Within RPBE on rescaled r²SCAN geometries, He at a vacancy trap on the Cu sublattice of Al2Cu (space group I4/mcm, no. 140) (remark: not checked against measurements) is found to have a log₁₀ c_v for 50% He trapping at 100 °C (c_v in vacancies per host atom) of -9.1, a log₁₀ c_v for 50% He trapping at 400 °C (c_v in vacancies per host atom) of -5.7 and a log₁₀ c_v for 50% He trapping at 800 °C (c_v in vacancies per host atom) of -4.1.